At the DFT-r2SCAN level, a pair made of substitutional Au and a Mn interstitial defect in Si shows a (0/+1) thermodynamic transition level above the valence band edge of 0.32 eV and a (-1/0) thermodynamic transition level above the valence band edge of 0.65 eV.
At the DFT-HSE06 level, a substitutional O impurity at the F site in barium lanthanum fluoride (Ba4La3F17) (#1) (site 1a at 0.06 0.29 0.96) shows a (0/+1) thermodynamic transition level above the valence band edge of 1.71 eV, a (0/+1) thermodynamic transition level below the conduction band edge of 6.56 eV, a (-1/0) thermodynamic transition level above the valence band edge of 3.14 eV and a (-1/0) thermodynamic transition level below the conduction band edge of 5.14 eV.
According to DFT-HSE06, a substitutional Cr impurity at the Sr site in barium strontium oxide (Ba2SrO3) (#71) has a (+2/+3) thermodynamic transition level above the valence band edge of 0.91 eV, a (+2/+3) thermodynamic transition level below the conduction band edge of 2.64 eV, a (+1/+2) thermodynamic transition level above the valence band edge of 2.00 eV, a (+1/+2) thermodynamic transition level below the conduction band edge of 1.54 eV, a (0/+1) thermodynamic transition level above the valence band edge of 2.66 eV and a (0/+1) thermodynamic transition level below the conduction band edge of 0.88 eV.
According to DFT-HSE06, Fe on Ca's site in SrCaTeSe (R3m) has a (0/+1) thermodynamic transition level above the valence band edge of 0.05 eV, a (0/+1) thermodynamic transition level below the conduction band edge of 2.36 eV, a (-1/0) thermodynamic transition level above the valence band edge of 2.00 eV and a (-1/0) thermodynamic transition level below the conduction band edge of 0.41 eV.
According to DFT-r2SCAN, the (001) surface of MoAl4 (Cm) (ending in Al over Mo) has a vacuum work function of 4.22 eV.
At the DFT-r2SCAN level, a pair made of a substitutional Ga impurity at the Hf site and a substitutional W impurity at the Hf site in hafnium zirconium oxide (HfZrO4) (#7) (an ordered alloy) (remark: some electrons of Ga_Hf–W_Hf(-7) may be the host's own; Ga_Hf–W_Hf(-7) may not be converged; the host may rearrange around Ga_Hf–W_Hf(-7); a level of Ga_Hf–W_Hf may be missing) shows a metastable (-7/-6) thermodynamic transition level above the valence band edge of 4.51 eV.
At the DFT-r2SCAN level, the (1 0 0) facet of vanadium chromium silicide (V12CrSi3) (#47) (top layer V4Si2, then 2 V and, on the other side, top layer 2 V, then V4CrSi) shows a mean surface excess energy per unit area of 2.57 J/m² and a mean direction-averaged surface stress (tensile positive) of 2.2 N/m.
According to DFT-HSE06, CrTaS4 (P2/m) has a calculated Eg (monolayer) of 0.46 eV.